Crystal & Symmetry & System & Theory & Result \\
\hline
LaYGa2Al2 & No. 164 & - & PBEsol & unit cell dimension a 4.293 angstrom; c-axis length 8.346 angstrom; D_calc 5.251 g/cm3; mean NN distance 2.728 angstrom \\
Pt4AgTiCu4 & No. 47 & -4.5% (100) biaxial strain & r2SCAN & unit cell dimension a 3.030 angstrom; cell parameter along the b axis 3.407 angstrom; c-axis length 13.28 angstrom; D_calc 14.41 g/cm3; mean NN distance 2.597 angstrom; d_min(Pt–first shell) 2.605 angstrom \\